{"formula": "H-decorated (001) Σ5 twist GB in BCC Mo", "case": "interstitial, 2.01 solute atoms/nm²", "xc": "PBEsol + Landauer transport", "remark": "the same calculation in r2SCAN missed its lab check on pure metals' clean boundaries; may not be converged", "specific resistance added to the clean boundary's [fΩ m²]": 0.080, "specific resistance [fΩ m²]": 1.15, "mean electron reflection probability [%]": 59.4, "Landauer conductance per area [×10¹⁵ S/m²]": 0.5168}
{"formula": "gaseous InH(NEtMe)⁺", "case": "singlet, cation of: (ethylmethylamido)hydridoindium", "xc": "ωB97X-D3(BJ)", "Hirshfeld charge on the In atom [e]": 0.87, "Hirshfeld charge on the lone H on the central In [e]": -0.02, "Hirshfeld charge on the ethylmethylamido ligand [e]": 0.15}
{"formula": "wz-AlN:Li,P with 8.33% Li and 8.33% P as percentages of all cation sites", "case": "no applied stress, one SQS realization with cell contents Al40Li4P4N48", "xc": "DFT-HSE06", "remark": "the same calculation in r2SCAN+rVV10 missed its lab check", "electromechanical coupling kt² [%]": 5.1}
{"formula": "cubic Y2O3", "sg": "Ia-3", "case": "Zr on Y's site, on the 8a site with 6 O neighbours at a mean 2.28 Å", "xc": "DD-RSH-CAM", "remark": "less sure for a partly filled d or f shell; a lower state may be missing; the carriers may be the host's own; a charge may not be stable; the host's gap may be too wide; this method missed its lab check", "transition level above valence band (0/-1) [eV]": 6.53, "transition level below conduction band (0/-1) [eV]": 0.56}